1. ε-InSe, -1.2% isotropic strain within the (0001) plane: r2SCAN+D3(BJ) strain-induced change in total energy 2.404 meV/atom, average in-plane stress (tensile positive) -1.081 GPa
2. Zn₆SSe₂Te₃ (#6): LDA harmonic average of the effective mass of holes over crystal directions 0.211 m_e